DFT results

| formula | system | method | remark | quadrupole coupling C_Q of ¹⁷O [MHz] |
|---|---|---|---|---|
| a-InGaZnO$_4$ (cooling rate 3 K/ps) | O atom (bonded to 1 In and 3 Zn; 3.05 Å from the defect) at an O vacancy (charge +2; the missing O was bonded to 1 In and 2 Ga; nearest metals Ga at 2.4 Å, Zn at 2.7 Å, Ga at 2.7 Å, In at 2.8 Å and Zn at 2.8 Å) | HSE06 on r2SCAN geometries | such values missed their lab check; a learned potential made the glass; the sign means little, as η is near 1 | -3.59 |